Computed values

Task: estimate the r2SCANh result for rhombohedral As<sub>4</sub>B<sub>4</sub>InN (space group R3m).
Answer: theoretical smallest direct gap 0.971 eV

Task: estimate the MGGAC result for cubic thallium niobium sulfide Tl<sub>3</sub>NbS<sub>4</sub> (space group I-43m).
Answer: theoretical smallest direct gap 2.822 eV
Experimentally, it has an optical gap of 2.5 eV (optical transmittance edge).